{"formula": "Hf2MoN3", "sg": "P-6m2, no. 187", "xc": "HISS", "density of states within about 0.4 eV of the Fermi level [states/eV per atom]": 0.349}
{"formula": "HfTiCo2Cu2Al2", "sg": "P-4m2, no. 115", "case": "neutral antisite aluminum on the copper sublattice, 32 atoms per supercell", "xc": "r²SCAN", "largest shift of a host atom [Å]": 0.062}
{"formula": "ZrBi", "sg": "P4/nmm, no. 129", "case": "(001) slab, 12.5-Å-thick slab", "xc": "rMS-RPBEl", "density of states within about 0.2 eV of the Fermi level [states/eV per atom]": 0.607}
{"formula": "SrBiNO5", "sg": "P1, no. 1", "xc": "DD-r2SCANH+SOC", "calculated widest gap near the Fermi level [eV]": 4.808, "calculated gap between filled and empty levels [eV]": 4.808}
{"formula": "AlNbO4", "sg": "C2/c", "case": "(010) surface, 15.1 Å film", "xc": "HSE", "mean distance to the nearest neighbour [Å]": 1.830, "distance between the film's outermost nuclei [Å]": 14.46, "shortest distance between two atoms [Å]": 1.734}
{"formula": "BaIr", "sg": "P6_3/mmc, no. 194", "case": "neutral interstitial carbon atom, 32-atom supercell, Ba-rich conditions", "xc": "r²SCAN", "remark": "doubtful", "formation energy [eV]": 0.89}
{"formula": "Ca2Zn3GaGe4", "sg": "P-4m2, no. 115", "case": "neutral interstitial carbon atom, 30-atom simulation cell, with respect to the elemental phases", "xc": "HSE", "remark": "doubtful: it includes the strain energy of another functional's geometry", "formation energy [eV]": 2.97}
{"formula": "TaNbMoMn", "sg": "F-43m, no. 216", "xc": "HSE", "density of states within about 0.4 eV of the Fermi level [states/eV per atom]": 0.628}
{"formula": "Mg2Si", "sg": "P4/nmm, no. 129", "xc": "GGA-PBEsol", "remark": "doubtful", "density of states within about 0.4 eV of the Fermi level [states/eV per atom]": 0.273}
{"formula": "La3TiAlS7", "sg": "P63", "case": "Br substituting for S (site 3 of 3), 1 in 14", "xc": "r2SCAN+rVV10", "density of states within about 0.4 eV of the Fermi level [states/eV per atom]": 0.100, "net spin moment of the cell [μB]": 5, "largest spin moment on one atom [μB]": 1.511}
{"formula": "Ba3NiO4", "sg": "R-3c, no. 167", "case": "chlorine replacing oxygen (next to 6 Ba), site fraction 1/16", "xc": "r2SCAN+rVV10", "remark": "doubtful: the run may have ended in a false, metastable or unconverged electronic or spin state", "calculated widest gap near the Fermi level [eV]": 1.085, "calculated gap between filled and empty levels [eV]": 0.000}
{"formula": "MoRu5", "sg": "P-6m2", "case": "W substituting for Mo, 16.7% W", "xc": "r²SCAN", "remark": "doubtful: differences from other cells or methods may come from unequal k-meshes, smearings or other settings", "lattice constant a [Å]": 2.722, "lattice constant c [Å]": 25.93}
{"formula": "ScGe3", "sg": "Cmcm, no. 63", "case": "neutral interstitial boron atom, 32 atoms per supercell", "xc": "r²SCAN", "largest shift of a host atom [Å]": 0.178}
{"formula": "NaCuF3", "sg": "Pnma", "case": "(001) surface, 5.4 Å film", "xc": "SOGGA", "magnetic moment [μB per atom]": 0.08}
{"formula": "Ta2NbCN2", "sg": "P3m1", "case": "P substituting for N (next to 6 Ta), 1 in 8", "xc": "HSE", "density of states within about 0.4 eV of the Fermi level [states/eV per atom]": 0.338}
{"formula": "MgZnSe2", "sg": "Pmc21", "case": "As substituting for Se (site 2 of 2), 1 in 16", "xc": "r2SCAN+D3(BJ)", "net spin moment of the cell [μB]": 1, "largest spin moment on one atom [μB]": 0.360}
{"formula": "CaAuBi", "sg": "Cmc2_1, no. 36", "case": "neutral missing calcium atom, 24-atom simulation cell, with respect to the elemental phases", "xc": "optB88-vdW", "remark": "doubtful: it includes the strain energy of another functional's geometry", "formation energy [eV]": 2.16}
{"formula": "Co10InRh3Ni2", "sg": "Pm, no. 6", "xc": "HSE12s", "calculated band gap [eV]": 0.00}
{"formula": "TaWS2Te2", "sg": "P-6m2, no. 187", "xc": "r2SCAN+SOC", "density of states within about 0.4 eV of the Fermi level [states/eV per atom]": 0.539}
{"formula": "Co2Pt3Ni", "sg": "P-3m1, no. 164", "case": "(0001) slab, 6.4-Å-thick slab", "xc": "r²SCAN", "largest spin moment on one atom [μB]": 2.145}
{"formula": "Cs3Te2Se2", "sg": "P-1, no. 2", "case": "(110) slab, 13.1-Å-thick slab", "xc": "vdW-DF3-opt1", "density of states within about 0.2 eV of the Fermi level [states/eV per atom]": 0.277}
{"formula": "Ta6Zn7", "sg": "R-3m, no. 166", "case": "(10-11) slab, 12.8-Å-thick slab", "xc": "HSE", "calculated band gap [eV]": 0.00}
{"formula": "Zr2TaMoC4", "sg": "R3m, no. 160", "xc": "GGA-PBEsol", "density of states within about 0.2 eV of the Fermi level [states/eV per atom]": 0.338, "shear modulus (Hill average) [GPa]": 194.5, "Young's modulus (Hill average) [GPa]": 476.9, "elastic constant C11 [GPa]": 531.1, "elastic constant C12 [GPa]": 150.4, "elastic constant C13 [GPa]": 184.2}
{"formula": "Pd3Ag4", "sg": "Immm, no. 71", "xc": "HSE", "calculated band gap [eV]": 0.00}